Computed values

According to HSE06 hybrid DFT, B11 TiAu [P4/nmm] (-1.6% uniaxial strain along [001]) has an electronic density of states near the Fermi level (within about 0.2 eV) of 0.394 states/eV per atom and an avg. Fermi velocity vF of 5.745 10⁵ m/s. According to r2SCAN+D3(BJ), FeCl₂F₆ [R3̄] (pressurized to 3 GPa) has an a of 6.956 Å, a length of lattice vector c of 8.562 Å, a theoretical density of 3.342 g/cm3, an average nearest-neighbor distance ⟨dNN⟩ of 1.785 Å, a minimum first-shell coordination distance d_min of Cl of 1.887 Å and a maximum distance from Cl to its first-shell neighbors of 1.887 Å. According to r2SCAN meta-GGA, Pb₃CdSnTe₅ [R3̄m] (R3m-type order, 14% pairs of dissimilar atoms) has a harmonic mean of the directional hole effective masses of 0.237 m_0 and a relative energy taking the R3m atomic ordering with 29% unlike-species pairs as zero of 1.234 meV/atom. According to r2SCAN meta-GGA, Pt4CuZn3 [I4/mmm] (-1.5% biaxial strain in the (110) plane) has an atomic volume of 14 Å3/atom.